Computed values

Nb2RuCo3 [R-3m, #166], +3% equibiaxial strain in (0001), other strain components zero / rMS-RPBEl / calculated energy gap 0.00 eV
CmSe2 [P4/nmm, #129] / HISS / calculated energy gap 0.00 eV
PtNi7Ge4 [P-3m1, #164] / DFT-HSE06 / calculated energy gap 0.00 eV
HoLa2O4Cl [P4/mmm, #123] / DFT-HSE06 / calculated energy gap 3.70 eV
anti-CdCl2-type cesium oxide, +3% isotropic strain within the (0001) plane / GW (G0W0@PBE) / calculated energy gap 1.54 eV [measured: unstrained Cs2O (R-3m): band gap = 2.0 eV (approximate)]
Ca3GeO5 [P-43m, #215] / DFT-HSE06 / calculated energy gap 4.06 eV
Ti3Nb2V2N7 [R3m, #160], P = 5 GPa / LAK / calculated energy gap 0.00 eV
Ca2IrNi3P4 [P-4m2], at 16 GPa / DFT-HSE06 / calculated energy gap 0.00 eV
molybdenum dioxide (MoO2) [R3m, #160] / DD-r2SCANH / calculated energy gap 1.16 eV
beta-Ge3N4 [P63/m], +3.6% shear strain between [1-100] and [11-20] / DD-r2SCANH / calculated energy gap 4.34 eV
PuPt [Pm-3m, #221] / DFT-HSE06 / calculated energy gap 0.00 eV
Ca2CrO3I [P4/nmm], on the lattice of Ca2CrO3Br / r2SCAN+rVV10 / calculated energy gap 1.78 eV
IrPtGe2Si2 [R-3m] / DFT-HSE06 / calculated energy gap 0.00 eV
Li5PS [P4/mmm, #123] / r2SCAN0 / calculated energy gap 3.10 eV
Rb2Ge2Se5 [P21/c, #14], same cell size and shape as K2Ge2Se5 / r2SCAN+rVV10 / calculated energy gap 2.25 eV
Al2TaNbO8 [Cm], -3% biaxial strain in the (100) plane / revTPSS / calculated energy gap 4.00 eV
Ga2SiSe [Pmm2, #25] / vdW-DF-cx / calculated energy gap 0.33 eV
La2Zn5Al3 [P-4m2, #115], P = 1.5 GPa / DFT-HSE06 / calculated energy gap 0.00 eV
NbSe2Cl2, 2D form / HSE12 / calculated energy gap 2.47 eV
GeF4 [C2/c] / HSE06+D3 / calculated energy gap 8.31 eV
Ga4Al3N2As5 [Imm2, #44] / DFT-HSE06 / calculated energy gap 0.60 eV
IrCo6Ni5 [Cmmm, #65], ε_[001] = +1.5%, uniaxial / DFT-PBEsol / calculated energy gap 0.00 eV
BaYPd4 [F-43m, #216] / DFT-PBEsol / calculated energy gap 0.00 eV
NiFe3O6 [Cmmm] / AM05 (remark: not the ground state) / calculated energy gap 0.00 eV